low-density amorphous InGaZnO4 (4.75 g/cm³), Zn atom (neighbours O at 1.86, 1.88 and 1.91 Å; nearest metal Ga at 3.06 Å; 4.64 Å from the defect) at an O vacancy with two H 3.0 Å away (charge +1; as H2; the missing O was bonded to 1 Ga and 2 Zn; the metals nearest to the vacant site are Ga at 1.8 Å, Zn at 2.6 Å, Zn at 2.8 Å, In at 3.1 Å and Ga at 3.7 Å) | DFT (r2SCAN) (remark: a learned potential made the glass; the structure isn't a minimum in HSE06; this form is never the stable one in HSE06) | net s spin on the atom (in its PAW sphere) 0.004 electrons | net p spin on the atom (in its PAW sphere) 0.003 electrons | net d spin on the atom (in its PAW sphere) 0.001 electrons